Simulation summary

α-cristobalite SiO₂(101) surface with 4.9 single silanol groups per nm², band of the bend of OH bonded to Si (mixed with the bend of CH bonded to two C and Ru; the 2nd highest in wavenumber of 3 such; one mode per cell) at the reacting site before the step O-Ru(C5H5)(CO)2* + H2O → O-Ru(OH)(CO)2* + CpH (earlier: RuCpEt(CO)2 binds at O-H and loses Et as C2H6), 1.6 nm² cell by r2SCAN+rVV10 (remark: not checked against measurements) -> IIR per cell (E ⊥ surface) 14 km/mol